DFT results

Formula & Symmetry & measured & Theory & Remark & Result \\
\hline
Nb2VO4 & Pnnm & - & r²SCAN+U & - & theoretical minimum direct band gap 1.36 eV \\
K6ZnGa4Ge17Si12 & F-43m & - & hybrid DFT (HSE06) & - & theoretical minimum direct band gap 1.03 eV \\
Mg2TiON2 & P-3m1 & - & hybrid DFT (HSE06) & - & theoretical minimum direct band gap 2.72 eV \\
NaInTe2 & I4/mcm & - & hybrid DFT (HSE06) & - & theoretical minimum direct band gap 1.53 eV \\
TlCuCd2Sb2Se2S4 & I-42m & - & hybrid DFT (HSE06) & - & theoretical minimum direct band gap 2.06 eV \\
WO3 (tungstia) & I-43m & WO3 (P21/c): smallest direct gap = 3.5 eV (direct optical gap, photoelectrochemical) & hybrid DFT (HSE06) & - & theoretical minimum direct band gap 2.69 eV \\
BaAu2O4 & I41/a & - & r²SCANh & - & theoretical minimum direct band gap 2.80 eV; theoretical electronic band gap Eg with SOC included 2.67 eV; density 9.26 g/cm³; decomposition energy (negative if stable) -226 meV atom⁻¹ \\
Sc2Se3 (scandium sesquiselenide) & R-3c & Sc2Se3 (Fddd): band gap = 2.13 eV & hybrid DFT (HSE06) & - & theoretical minimum direct band gap 2.14 eV \\
RbPbF3 & R3c & - & hybrid DFT (HSE06) & - & theoretical minimum direct band gap 5.69 eV \\
LuYO3 & P63cm & - & DFT (r2SCAN) & - & theoretical minimum direct band gap 3.66 eV \\
SnSbP & Pbam & - & hybrid DFT (HSE06) & - & theoretical minimum direct band gap 0.94 eV \\
LiHoSe2 & R-3m & - & hybrid DFT (HSE06) & 4f levels left out & theoretical minimum direct band gap 3.63 eV \\
Cs2HgGe & Cmcm & - & hybrid DFT (HSE06) & - & theoretical minimum direct band gap 0.62 eV; theoretical electronic band gap Eg with SOC included 0.60 eV \\
GaN & R3m & GaN (P63mc): band gap = 3.36 eV (bulk) & DFT (r2SCAN) & - & theoretical minimum direct band gap 2.29 eV \\
Ge4Te3Se & R3m & - & hybrid DFT (HSE06) & - & theoretical minimum direct band gap 0.47 eV \\
Tm2O2(O2) & C2/m & - & hybrid DFT (HSE06) & 4f levels left out & theoretical minimum direct band gap 6.10 eV \\
CuSbTeSe & Pnma & - & hybrid DFT (HSE06) & - & theoretical minimum direct band gap 1.30 eV; theoretical electronic band gap Eg with SOC included 1.03 eV; density 6.04 g/cm³; decomposition energy (negative if stable) -2 meV atom⁻¹ \\
Ti2N2ICl & Pmma & - & hybrid DFT (HSE06) & - & theoretical minimum direct band gap 0.95 eV \\
Sr2MgBi2 & Cmc21 & - & hybrid DFT (HSE06) & - & theoretical minimum direct band gap 1.01 eV \\
GaAl2As3 & P3m1 & - & DFT (r2SCAN) & - & theoretical minimum direct band gap 1.60 eV \\
SrBiO2I & Pnma & - & r²SCAN+rVV10 & - & theoretical minimum direct band gap 3.60 eV \\
CsSnBi & C2221 & - & r²SCANh & - & theoretical minimum direct band gap 1.84 eV; density 5.83 g/cm³; decomposition energy (negative if stable) -8 meV atom⁻¹ \\
MgBe3Se4 & I-42m & - & hybrid DFT (HSE06) & - & theoretical minimum direct band gap 3.51 eV; theoretical electronic band gap Eg with SOC included 3.36 eV \\
TlInSe2 (thallium indium selenide) & I4/mcm & smallest direct gap = 1.36 eV (TlSe type, single crystal, forbidden direct transition fit, optical absorption), density = 7.18 g/cm³ (tetragonal, single crystal, 293 K) & HSE06+D3 & - & theoretical minimum direct band gap 0.93 eV; density 7.46 g/cm³; decomposition energy (negative if stable) -48 meV atom⁻¹ \\
Li2In2AlGe2As & Cc & - & hybrid DFT (HSE06) & - & theoretical minimum direct band gap 0.82 eV \\
NaLiCa4Sb2O2 & P4/mmm & - & hybrid DFT (HSE06) & - & theoretical minimum direct band gap 1.18 eV \\
TlV3O8 & P21/m & - & hybrid DFT (HSE06) & - & theoretical minimum direct band gap 3.07 eV \\
GeSi2S6 & Fdd2 & - & r²SCAN+rVV10 & - & theoretical minimum direct band gap 2.99 eV \\
TeSeO4 & Pnma & TeSeO4 (Cc): density = 4.927 g/cm³ (X-ray diffraction) & hybrid DFT (HSE06) & - & theoretical minimum direct band gap 4.54 eV; theoretical electronic band gap Eg with SOC included 4.41 eV; density 4.52 g/cm³; decomposition energy (negative if stable) 13 meV atom⁻¹ \\
InSe2 & C2/m & - & hybrid DFT (HSE06) & - & theoretical minimum direct band gap 1.19 eV \\
Be5Te4S & I-4m2 & - & hybrid DFT (HSE06) & - & theoretical minimum direct band gap 2.47 eV \\
Gd3BiTi4O14 & P21 & - & r²SCAN+U & - & theoretical minimum direct band gap 3.18 eV \\